crystal & space group & functional & remark & highest Γ-point phonon frequency [cm-1] \\
\hline
ordered PtGe$_{0.5}$Si$_{0.5}$ & Pmma, orthorhombic & SevenNet-l3i5 (machine-learned potential) & without LO-TO splitting & 294 \\